Computed values

LuPd3Se4 (Pm-3n) was studied in r2SCAN, where its ρ_calc equals 7.97 g/cm3, its energy above the convex hull of competing phases equals 86 meV/atom, its cohesive energy Ec equals 4.16 eV atom⁻¹ and its total DOS at the Fermi energy equals 0.38 per eV per atom. NaMoF4 (P21/c) was studied in r2SCAN, where its formation energy from the elements equals -2.74 eV atom⁻¹. Hf2Nb3Cu2 (Cmmm) was studied in r2SCAN, where its ρ_calc equals 10.46 g/cm3, its energy above the convex hull of competing phases equals 137 meV/atom, its cohesive energy Ec equals 5.65 eV atom⁻¹ and its total DOS at the Fermi energy equals 0.99 per eV per atom. low-pressure Mg3BN3 was studied in HSE06, where its calculated min. direct gap equals 2.53 eV.